DFT results

With r2SCAN, we obtain for SnWO5 [Pm] a lowest zone-centre optic mode frequency (negative when imaginary) of -151.7 1/cm.
Calculations on HfNbSiGe [Pmmm] with PET-OMat-S (machine-learned potential) yield a lowest zone-centre optic mode frequency (negative when imaginary) of -26.50 1/cm.